Crystal & Space group & Functional & Cell volume per atom [Å³/atom] \\
\hline
SrSbO₃ & P2₁/c & HSE06 & 14.2 \\